DFT results

r2SCAN+rVV10 predicts that the (103) surface of anti-Ruddlesden–Popper Ba4As2O (remark: perhaps lowered by a distortion) has a surface energy of 0.62 J/m².

r²SCAN predicts that CaMg4Pd2 (space group #136) has a volume of 21.0 Å³ per atom.

r²SCAN predicts that ScTiP (space group #129) (remark: the magnetic order is undecided) has a net moment of 0.15 μB per atom.

r²SCAN gives CaCu2Se2 (space group #164) a volume of 19.5 Å³ per atom.

r²SCAN predicts that Ti2GeN (space group #194) has an energy of formation of -1.30 eV per atom.

r²SCAN predicts that the (10-12) surface of hexagonal MnNiGe (space group P63/mmc) has a surface energy of 1.18 J/m².

HSE gives Ga4V2O9 (space group #165) a volume of 9.8 Å³ per atom.

r2SCAN+rVV10 predicts that BaBS3 (space group #1) has a shear modulus of 13 GPa and a Young's modulus of 34 GPa.

r2SCAN+rVV10 gives the (011) surface of BaTeS3 (space group #62) a surface energy of 0.35 J/m².

GGA-PBEsol gives Th3TlC2 (space group #194) a net moment of 0.00 μB per atom.

r²SCAN predicts that TaNiPt2 (space group #139) has a volume of 14.5 Å³ per atom.

r²SCAN gives LaSiAs3 (space group #33) a density of 5.34 g/cm³, an energy above competing phases of 5 meV/atom and a cohesive energy of 4.24 eV/atom.